r²SCAN run on AgHg2BSe4 (I-4, no. 82) finished: enthalpy of formation = -0.17 eV per atom
LDA run on Ag4In5 (C2/m) finished: average DOS within approximately ±0.4 eV of the Fermi level = 0.320 states/eV per atom